Compound; Space group; Case; Theory; Remark; Result; experiment
Ag₄FCl₃; P4/mmm, no. 123; +1% (110) biaxial strain; rSCAN; -; orientationally averaged effective hole mass (harmonic average) 0.679 mₑ; -
SrMgS₂; P4/mmm, no. 123; using the SrMgSe₂ cell parameters; r²SCAN; -; orientationally averaged effective hole mass (harmonic average) 0.535 mₑ; -
YScAlN₃; Cm, no. 8; +1% uniaxial deformation along [010]; PBEsol; -; "orientationally averaged effective hole mass (harmonic average) 0.427 mₑ; strain energy Es 0.993 meV per atom; uniaxial stress σ (positive in tension) 2.911 GPa"; -
Zn₅SSe₂Te₂; Imm2, no. 44; -2.4% uniaxial deformation along [100]; LDA; -; orientationally averaged effective hole mass (harmonic average) 0.187 mₑ; -
GaAlO₃; Cm, no. 8; +0.75% (100) biaxial strain; PBE; -; orientationally averaged effective hole mass (harmonic average) 3.382 mₑ; -
InSb3S6; R3m; -; PBE+D3(BJ); -; orientationally averaged effective hole mass (harmonic average) 0.719 mₑ; -
rutile TiO₂; -; under 12 GPa pressure; PBEsol; -; orientationally averaged effective hole mass (harmonic average) 2.267 mₑ; TiO2 (anatase, I41/amd) at ambient pressure: hole mass = 0.8 m_e
Cs₃Bi₂Br₉; P-3m1, no. 164; uniaxial ε_[1-100] = +4.5%, ε⊥ = 0; PBEsol; -; "orientationally averaged effective hole mass (harmonic average) 1.114 mₑ; strain energy Es 3.647 meV per atom; uniaxial stress σ (positive in tension) 0.620 GPa"; -
TaNb2BiO10; Amm2; on the lattice of TaNb2VO10; PBE; doubtful; orientationally averaged effective hole mass (harmonic average) 1.884 mₑ; -
tetragonal BiOBr; P4/nmm, no. 129; +2.4% (001) biaxial strain; PBE+D3(BJ); -; "orientationally averaged effective hole mass (harmonic average) 1.298 mₑ; strain energy Es 9.416 meV per atom; average in-plane normal stress (+ tensile, − compressive) 2.955 GPa"; -
GeSnO₂; P4mm, no. 99; -; rev-vdW-DF2; -; orientationally averaged effective hole mass (harmonic average) 1.130 mₑ; -
gamma-MgH₂; -; -2% (001) biaxial strain; PBE; -; "orientationally averaged effective hole mass (harmonic average) 1.454 mₑ; strain energy Es 2.843 meV per atom; average in-plane normal stress (+ tensile, − compressive) -2.174 GPa"; -
B5NP4; Cm; -1% uniaxial strain along [010]; PBEsol; -; "orientationally averaged effective hole mass (harmonic average) 0.291 mₑ; strain energy Es 1.360 meV per atom; uniaxial stress σ (positive in tension) -4.102 GPa"; -
Ag3VO4; P-1; +3% biaxial strain in the (001) plane, other dimensions held; PBEsol; doubtful: it relaxed to a cell whose proportions differ from the given one's by over 8%; "orientationally averaged effective hole mass (harmonic average) 1.184 mₑ; strain energy Es 7.342 meV per atom; average in-plane normal stress (+ tensile, − compressive) 2.785 GPa"; -
Li₂HfWO₆; R3, no. 146; -; PBE; doubtful; orientationally averaged effective hole mass (harmonic average) 2.204 mₑ; -
SiGe; Cm; +2.4% uniaxial strain along [010]; rVV10; -; orientationally averaged effective hole mass (harmonic average) 0.129 mₑ; -